DFT results

According to LDA, SnPt2Se6 [R-3, rhombohedral] (remark: doubtful: it includes the strain energy of another functional's geometry) has a formation energy of -0.39 eV/atom.

At the BEEF-vdW level, Ga4In2PSb5 [P3m1, trigonal] (remark: without LO-TO splitting) shows a highest zone-center phonon of 317 cm-1.

According to HSE06+BSE, hafnium tetrabromide [P2/c, monoclinic] has a binding energy of the lowest direct exciton of 1.520 eV, an energy of the lowest bright exciton of 3.569 eV and a refractive index at 589 nm with excitons of 2.146.

At the EAM (force field) level, MoFe3 [I4/mmm, tetragonal] (remark: doubtful: it relaxed to a cell whose proportions differ from the given one's by over 8%) shows a lowest optical phonon at the zone centre (negative if imaginary) of 125.8 cm⁻¹.

At the HSE06 level, CaY2Ru [P4/mmm, tetragonal] shows a computed band gap of 0.00 eV.

According to SCAN+rVV10, BaAuCdGe2 [I-4m2, tetragonal] has a formation energy of -0.56 eV/atom.

According to PBEsol, Na2HgSiSe4 [I-42m, tetragonal] has a lowest optical phonon at the zone centre (negative if imaginary) of 33.17 cm⁻¹, a mean electronic relative permittivity of 7.233 and a long-wavelength refractive index (mean over directions) of 2.689.

According to PET-OMat-S (machine-learned potential), TiIr2Ga [I4/mmm, tetragonal] has a volume of 14.6 Å³/atom.

According to r2SCAN, YSc2InN4 [Cmmm] (+1% biaxial strain in the (001) plane, other dimensions held) has an energy relative to the unstrained cell of 3.283 meV/atom and a mean in-plane stress, positive in tension of 4.463 GPa.

At the PET-OMat-S (machine-learned potential) level, RhCoPd2As2 [P-4m2, tetragonal] shows a formation energy of -0.36 eV/atom.

According to MS2, ordered Ga0.25In0.75P0.25As0.75 [Pmm2, orthorhombic] has a computed band gap of 0.29 eV.

At the PBEsol level, CaSc2ZrO6 [R3, rhombohedral] (strained +3.6% in shear between [11-20] and [0001]) (remark: without LO-TO splitting) shows a highest zone-center phonon of 652 cm-1.

At the r2SCAN level, Na2Cu2ZrO4 [C2/m, monoclinic] (remark: without LO-TO splitting) shows a highest zone-center phonon of 740 cm-1.

According to PET-MAD-S 1.6+D3(BJ) (machine-learned potential), AlGaNP [P1, triclinic] has a bulk modulus of 119 GPa.

According to r2SCAN, CuHg2InTe4 [Cm, monoclinic] has a formation energy of -0.26 eV/atom.

According to r2SCAN, Cu2ZnSnO4 [C2/m] has a formation energy of -1.26 eV/atom.